Calculated properties

LaPtAlSi2 (I4mm), (100) surface, 6.5 Å film | BEEF-vdW | calculated energy gap: 0.00 eV
orthorhombic SSeZr (Pnma) | HSE06 | calculated energy gap: 0.26 eV; vs experiment: SSeZr (P-3m1): band gap = 1.46 eV (single crystal, n-type, approximate)
triclinic P2PdSi3 (P1) | HISS | calculated energy gap: 0.57 eV
RhPtGe (F-43m), (110) surface, 8.1 Å film | HSE06 | calculated energy gap: 0.00 eV